DFT results

Ga3AlAs2Sb2 in R3m was studied in DFT (r2SCAN), where its lattice constant a equals 4.188 Å, its lattice constant c equals 40.97 Å, its density equals 5.039 g/cm³ and its mean distance to the nearest neighbour equals 2.522 Å.